Simulation summary

According to r²SCAN+rVV10, a B atom (bonded to 3 C, and to Si and Ni of the surface) of intact adsorbed BMe3 on bare (010) surface of NiSi (space group Pnma, b < a and b < c) (coverage 0.89 per nm²) (remark: the thin slab distorts; the surface is metastable, as it has a lower form) has a shortest B–C bond length of 1.60 Å, a longest B–C bond length of 1.75 Å, a B–Si bond length to the surface of 2.17 Å, a B–Ni bond length to the surface of 2.25 Å and a height relative to the topmost heavy atom of the surface before adsorption of 1.9 Å.